ordered SiSe0.5S1.5 (No. 164) was studied in LDA, where its bulk modulus B_0 equals 45 GPa.

K2CaZrS4 (P2/m) was studied in Hartree-Fock, where its bulk modulus B_0 equals 42 GPa.